Simulation summary

Calculations on Zr2V4TaMoGe4 (I4mm) with DFT-PBEsol (remark: without LO-TO splitting) yield a highest optical phonon frequency at Γ of 320 cm⁻¹.
Calculations on CaAu5Si2 (Immm) with rMS-RPBEl yield a density of electronic states g(E) within roughly 0.2 eV on either side of the Fermi level of 0.308 states/eV per atom.
Calculations on Pb3GeSe4 (R-3m, rhombohedral) with DFT-HSE06 yield a ΔHf of -0.5 eV per atom.
Calculations on LiS (Fm-3m, cubic) with r2SCAN+D3(BJ) yield a density of electronic states g(E) within roughly 0.2 eV on either side of the Fermi level of 0.893 states/eV per atom, an average Fermi velocity of 4.474 10⁵ m/s and an energy difference ΔE with respect to the P63/mmc phase of 472.1 meV atom⁻¹.
With PET-OMat-S (machine-learned potential), we obtain for In2Al5As4Sb3 (R3m, rhombohedral) (+1.5% uniaxial deformation along [0001], cell otherwise fixed) a ΔE vs. the undeformed cell of 1.983 meV atom⁻¹ and a σ_uniaxial (tensile > 0) of 1.509 GPa.
Calculations on EuPd (Cmcm) with PBEsol+SOC yield a magnetization M of 3.4 μB per atom.
Calculations on Nb2MoO8 (C2/m, monoclinic) with SCAN+rVV10 (remark: doubtful: it includes the strain energy of another functional's geometry) yield a ΔHf of -2.6 eV per atom.
With MACE-MPA-0 (machine-learned potential), we obtain for Ti3VRu2Si4 (Amm2, orthorhombic) (remark: doubtful: it relaxed to a cell whose proportions differ from the given one's by over 8%) a cell volume per atom of 14 Å³ per atom.